* WCl5 adsorbed on fluorinated anatase TiO2(101), with 5.2 terminal F and 5.2 bridging F per nm², coverage 0.86 per nm², intact: r2SCAN+rVV10 (remark: the gap nearly closes, so it's sensitive to the cell and method) surface preparation energy (distortion to the adsorption geometry) 0.64 eV, E_def(adsorbate) 0.46 eV, ΔE_int of the deformed adsorbate and slab -2.09 eV, change in nonlocal dispersion energy on adsorption -0.45 eV, change in zero-point vibrational energy on adsorption 0.03 eV, largest harmonic wavenumber of the adsorbed species 414 1/cm
* C2H4 adsorbed on bare β-Si3N4(0001), coverage 0.67 per nm², intact: r2SCAN+rVV10 (remark: the surface is metastable, as it has a lower form) surface preparation energy (distortion to the adsorption geometry) 1.24 eV, E_def(adsorbate) 3.17 eV, ΔE_int of the deformed adsorbate and slab -7.14 eV, change in nonlocal dispersion energy on adsorption -0.23 eV, change in zero-point vibrational energy on adsorption 0.16 eV, largest harmonic wavenumber of the adsorbed species 3086 1/cm